DFT results

At the PBE level, Ce$_{2}$Cl$_{3}$Br$_{3}$ in Pm, #6 shows a formation energy of -2.11 eV per atom. At the PBEsol level, AlInSc$_{2}$N$_{4}$ in R$\bar{3}$m, #166 (-2% uniaxial strain along [0001]) shows a lattice constant a of 3.157 Å, a lattice constant c of 29.76 Å, a density of 5.579 g/cm³, a mean distance to the nearest neighbour of 2.182 Å, a shortest distance from Sc to its first shell of neighbours of 2.199 Å and a longest distance from Sc to its first shell of neighbours of 2.221 Å. At the optB88-vdW level, SnHfSi in Fdd2, #43 (at 1.5 GPa) shows a volume of 19.8 Å³ per atom. At the PET-OMAD-S (machine-learned potential) level, B3Al2NP4 in Cm shows a lowest optical phonon at the zone centre (negative if imaginary) of 44.91 cm⁻¹. According to PET-OMat-S (machine-learned potential), AlB$_{3}$N$_{3}$P in P3m1, #156 (remark: doubtful: it includes the strain energy of another functional's geometry) has a formation energy of -0.77 eV per atom. According to r2SCAN, H$_{2}$GeMoO$_{6}$ in R$\bar{3}$, #148 has a mean electron effective mass of 1.31 electron masses. At the MACE-MPA-0+D3(BJ) (machine-learned potential) level, SnSiO$_{4}$ in I4$_{1}$md, #109 shows a shear modulus (Hill average) of 89.94 GPa, a Young's modulus (Hill average) of 237.3 GPa, an elastic constant C11 of 419.8 GPa, an elastic constant C12 of 10.21 GPa, an elastic constant C13 of 161.9 GPa and an elastic constant C33 of 558.4 GPa. At the SevenNet-l3i5 (machine-learned potential) level, Ti$_{4}$Si$_{3}$Ge in P2/m, #10 (-1.6% uniaxial strain along [001]) shows a volume of 15.0 Å³ per atom. At the PBEsol level, RuV$_{2}$TiO$_{6}$ in R3, #146 (+0.5% biaxial strain in the (0001) plane) shows a density of states within about 0.2 eV of the Fermi level of 0.486 states/eV per atom, a spin polarisation near the Fermi level of 77.15 %, a largest spin moment on one atom of 1.657 μB, an energy relative to the unstrained cell of 0.291 meV/atom and a mean in-plane stress, positive in tension of 1.055 GPa. According to PBE, Ge$_{4}$S$_{2}$SeTe in Pm, #6 (-1% biaxial strain in the (001) plane) (remark: doubtful) has a mean electron effective mass of 0.27 electron masses. According to HSE06@PBE, rock-salt NaCl in Fm$\bar{3}$m, #225 has a calculated band gap of 6.49 eV. Experiment gives it a band gap of 8.5 eV (NaCl type). At the PBE level, rock-salt VN shows a lattice constant a of 4.118 Å, a density of 6.176 g/cm³, a mean distance to the nearest neighbour of 2.059 Å and a shortest distance from V to another atom of 2.059 Å. Measurements on it find a = 4.128 Å (NaCl type) and a density of 6.08 g/cm³ (cubic, theoretical density).